CSiO$_{4}$ (I-4, #82) by PBE+U → volume per atom 10 Å³/atom
ordered Ge$_{0.25}$Si$_{0.75}$ (P3m1, #156), pressurized to 1.5 GPa by LDA → volume per atom 20 Å³/atom
Y$_{8}$O$_{8}$STe$_{3}$ (P4/mmm, #123) by PBEsol → volume per atom 18 Å³/atom
MnCoPdNi (Pmm2, #25), (001) biaxial strain, ε = +1.5% by PBEsol → volume per atom 12 Å³/atom